Simulation summary

AuAlSe₂ (space group I4̄2d) | r²SCAN | calculated band gap: 0.62 eV
Mg2LuBiO6 (space group R3) | GGA-PBEsol | lowest optical phonon at the zone centre (negative if imaginary): 139.1 cm⁻¹ | mean electronic relative permittivity: 4.871 | long-wavelength refractive index (mean over directions): 2.207